surface-hydroxylated m-ZrO2(-111) (4.5 OH_br/nm²), surface Zr atom (bonded to 6 O, and to I of the adsorbate; 1.7 Å below the adsorbate-free surface's top heavy atom) beside reacted HI (split into I (on Zr) and H (on O)), adsorption density 0.75 nm⁻²
functional: PBEsol ΔSCF on r2SCAN+rVV10 geometries
remark: its lab check passed, but had no case like this; other products may be lower; less sure for a transition metal in a compound
ΔBE(Zr 3d5/2) vs. the substrate peak: 0.03 eV